Computed values

According to r2SCAN, Sc₂Mg₃Co₃ (No. 164) has a volume of 17.4 Å³ per atom.
According to r2SCAN, PtGaAl (F-43m) has a magnetic moment of 0.00 μB per atom.